First-principles data

When (Sc, V):Hf<sub>0.5</sub>Zr<sub>0.5</sub>O<sub>2</sub>, antipolar orthorhombic Pbca, Sc/(all cations) = 9.38%, V/(all cations) = 9.38% (stress-free, one quasi-random Hf13Zr13Sc3V3O64 cell) is calculated with HSE06 on r2SCAN+rVV10 geometries (remark: not checked against measurements), the E<sub>HOMO</sub> − E<sub>HOMO</sub>(polar Pca2_1 phase), anion-aligned is -0.07 eV and the conduction band minimum relative to that of the polar Pca21 phase (aligned at the anions) is 0.02 eV.